DFT results

Task: estimate the r²SCAN result for TiGaSbO6 (P4_2nm).
Answer: r2SCAN-calculated gap in the absence of spin-orbit effects 2.12 eV

Task: estimate the r²SCAN result for V2MoRh intermetallic (P4/mmm).
Answer: CIELAB lightness 84, a* 2, b* (CIELAB color) 4 and CIE 1976 a,b chroma 4

Task: estimate the r²SCAN result for ScCd3 (P63/mmc).
Answer: second-order elastic constant C11 101 GPa, second-order elastic constant C12 60.7 GPa, second-order elastic constant C13 41.9 GPa, second-order elastic constant C33 139 GPa and second-order elastic constant C44 31.7 GPa

Task: estimate the r²SCAN result for Nb2FeNiSn2 intermetallic (I-42d).
Answer: ab-plane effective electron mass 0.77 m_e and electron effective mass along c 1.3 m_e